DFT results

Crystal  Symmetry  Functional  Remark  Result
CIn2Nb2(0001) surface  R-3m  PET-MAD (on structures that it relaxed, not DFT)  -  barrier to splitting gaseous H2 by a learned potential, which relaxed the structures 0.86 eV
Cd3O6Te(001) surface  P21/c  PET-MAD, on structures that it relaxed and DFT didn't  on (001), nearest to Cd and O  barrier to splitting gaseous H2 by a learned potential, which relaxed the structures 0.04 eV; barrier to splitting adsorbed H2 by a learned potential, which relaxed the structures 0.23 eV; transition-state energy for splitting H2 by a learned potential, which relaxed the structures 0.04 eV; energy of H2's fragments side by side by a learned potential, which relaxed the structures -0.63 eV